compound; theory; remark; singlet TS enthalpy relative to isolated reactants (T = 298 K) [kJ/mol]
gas-phase insertion TaH3Cp2 + SiF2 → TaH2(SiHF2)Cp2; PBE0-D3(BJ)//ωB97X-D3(BJ); the same calculation in ωB97M-V missed its lab check on activation energies; -33.8